P vacancy near the Al$_{2}$O$_{3}$/In-terminated InP(001) interface, 1.9 Å into the InP from interface 2, the lower cation-terminated (001) face of InP against Al2O3, at a site bonded to 4 In by TASK (remark: one site in one model; shallow levels aren't counted; the defect moves or rebonds away from this site; includes a wider rearrangement of the stack) -> thermodynamically stable charge state for E$_{F}$ at the InP valence band maximum 3 e, equilibrium charge state with E$_{F}$ at the conduction band edge of InP 0.00 e